Computed values

Formula  Symmetry  Case  Method  Result
HgCl2  No. 62  biaxially strained by +1.5% in the (100) plane  r²SCAN+D3(BJ)  E(ε) − E(0) 0.730 meV per atom; average of the two in-plane principal stresses (tension taken as positive) 0.411 GPa
Zr3NbTi2Ge4  No. 38  biaxially strained by -1.6% in the (100) plane  PET-MAD-S 1.6 (machine-learned potential)  E(ε) − E(0) 7.334 meV per atom; average of the two in-plane principal stresses (tension taken as positive) -4.187 GPa
Ca3Ti2O7  Cmc21  +1.5% biaxial strain in the (001) plane, other dimensions held  r²SCAN  E(ε) − E(0) 5.798 meV per atom; average of the two in-plane principal stresses (tension taken as positive) 5.382 GPa
Sn4Si9C  No. 8  [001] axis strained by +1.6%, remaining dimensions unchanged  GGA-PBEsol  E(ε) − E(0) 2.683 meV per atom; uniaxial stress (tension positive) 2.485 GPa
modified spinel Mg2SiO4  -  ε_biax = +3.6% in the (001) plane, all other strains zero  rigid-ion Morse (force field)  E(ε) − E(0) 28.46 meV per atom; average of the two in-plane principal stresses (tension taken as positive) 11.42 GPa
In5Ga3As5Sb3  R3m  +2.4% biaxial strain in the (0001) plane, other dimensions held  GGA-PBEsol  E(ε) − E(0) 11.42 meV per atom; average of the two in-plane principal stresses (tension taken as positive) 2.593 GPa
beta1-Cu3Al  -  biaxially strained by +0.75% in the (110) plane  SevenNet-0 (machine-learned potential)  E(ε) − E(0) 0.741 meV per atom; average of the two in-plane principal stresses (tension taken as positive) 1.263 GPa
Ag2HgSiSe3Te  No. 8  biaxially strained by -0.75% in the (010) plane  GGA-PBEsol  E(ε) − E(0) 0.685 meV per atom; average of the two in-plane principal stresses (tension taken as positive) -0.543 GPa
CO2 phase III  -  biaxially strained by +2.25% in the (010) plane  rVV10  E(ε) − E(0) 0.736 meV per atom; average of the two in-plane principal stresses (tension taken as positive) 0.349 GPa
ordered LaAu2ZnAl0.5Ga0.5  No. 21  [100]–[010] shear strain: +3.6%  HSEsol  E(ε) − E(0) 2.777 meV per atom; shear stress component 1.201 GPa
ordered SrCaMg0.5Cd0.5P2  No. 8  under uniaxial strain of -1% in the [100] direction  MACE-MPA-0+D3(BJ) (machine-learned potential)  E(ε) − E(0) 0.540 meV per atom; uniaxial stress (tension positive) -0.734 GPa
Nb5Ag  No. 65  [001] axis strained by +1.6%, remaining dimensions unchanged  SevenNet-l3i5 (machine-learned potential)  E(ε) − E(0) 2.793 meV per atom; uniaxial stress (tension positive) 3.036 GPa
kyanite (Al2SiO5)  -  under uniaxial strain of -1.5% in the [010] direction  rigid-ion Morse (force field)  E(ε) − E(0) 1.988 meV per atom; uniaxial stress (tension positive) -4.660 GPa
LaAg3Sb2  No. 164  [1-100]–[11-20] shear strain: +3.38%  GGA-PBEsol  E(ε) − E(0) 3.631 meV per atom; shear stress component 1.482 GPa
CoI3  No. 12  [010] axis strained by +1.6%, remaining dimensions unchanged  rev-vdW-DF2  E(ε) − E(0) 1.359 meV per atom; uniaxial stress (tension positive) 0.915 GPa
NbAs  No. 109  under uniaxial strain of -2.25% in the [110] direction  PET-OMat-S (machine-learned potential)  E(ε) − E(0) 9.035 meV per atom; uniaxial stress (tension positive) -7.162 GPa
VS  No. 62  under uniaxial strain of +1.6% in the [100] direction  SevenNet-l3i5 (machine-learned potential)  E(ε) − E(0) 1.430 meV per atom; uniaxial stress (tension positive) 2.131 GPa
In4PbGe3Te4  Pm  +2.25% biaxial strain in the (001) plane, other dimensions held  PET-OMat-S+D3(BJ) (machine-learned potential)  E(ε) − E(0) 7.811 meV per atom; average of the two in-plane principal stresses (tension taken as positive) 1.607 GPa
Pb5SnSe6  P-3m1  +3% uniaxial strain along [0001], other dimensions held  GGA-PBEsol  E(ε) − E(0) 5.635 meV per atom; uniaxial stress (tension positive) 2.229 GPa
ordered PbS0.25Te0.75  No. 123  under uniaxial strain of -1% in the [001] direction  optPBE-vdW  E(ε) − E(0) 1.222 meV per atom; uniaxial stress (tension positive) -1.150 GPa
Cs2Hg2Te3  No. 12  [100]–[010] shear strain: +3%  GGA-PBEsol  E(ε) − E(0) 1.163 meV per atom; shear stress component 0.298 GPa
Zr4GaSiC2  No. 187  ε_biax = +2.4% in the (10-10) plane, all other strains zero  PET-OMat-S (machine-learned potential)  E(ε) − E(0) 16.71 meV per atom; average of the two in-plane principal stresses (tension taken as positive) 6.408 GPa
HfSn3S7Se  R3m  -2.4% biaxial strain in the (0001) plane  MACE-MPA-0 (machine-learned potential)  E(ε) − E(0) 8.193 meV per atom; average of the two in-plane principal stresses (tension taken as positive) -2.359 GPa
MgGeO3  No. 146  biaxially strained by -3.6% in the (0001) plane  PET-OMAD-S+D3(BJ) (machine-learned potential)  E(ε) − E(0) 34.14 meV per atom; average of the two in-plane principal stresses (tension taken as positive) -16.67 GPa
Fe2Pt5Ni3  No. 12  under uniaxial strain of +2% in the [010] direction  MACE-MPA-0 (machine-learned potential)  E(ε) − E(0) 2.157 meV per atom; uniaxial stress (tension positive) 2.575 GPa
C4Si  No. 160  [0001] axis strained by +2.4%, remaining dimensions unchanged  PET-MAD-S 1.6+D3(BJ) (machine-learned potential)  E(ε) − E(0) 12.13 meV per atom; uniaxial stress (tension positive) 21.34 GPa
Mg2SnCdSe4  No. 12  biaxially strained by +0.75% in the (010) plane  PET-MAD-S 1.6 (machine-learned potential)  E(ε) − E(0) 0.905 meV per atom; average of the two in-plane principal stresses (tension taken as positive) 0.848 GPa
TiNi3Ge2  No. 194  under uniaxial strain of -0.8% in the [0001] direction  SevenNet-0 (machine-learned potential)  E(ε) − E(0) 0.280 meV per atom; uniaxial stress (tension positive) -0.896 GPa
MgCd2Zn3Te6  Cm  -0.75% biaxial strain in the (010) plane  PET-OMat-S (machine-learned potential)  E(ε) − E(0) 0.785 meV per atom; average of the two in-plane principal stresses (tension taken as positive) -0.516 GPa
Mg7MnO8  No. 123  under uniaxial strain of +1% in the [110] direction  rigid-ion Morse (force field)  E(ε) − E(0) 0.721 meV per atom; uniaxial stress (tension positive) 2.370 GPa
MgRuCo2C  No. 123  biaxially strained by +1.5% in the (001) plane  GGA-PBEsol  E(ε) − E(0) 6.571 meV per atom; average of the two in-plane principal stresses (tension taken as positive) 6.332 GPa
Ba3BiAs4  No. 71  under uniaxial strain of +1.5% in the [001] direction  HISS  E(ε) − E(0) 1.183 meV per atom; uniaxial stress (tension positive) 0.764 GPa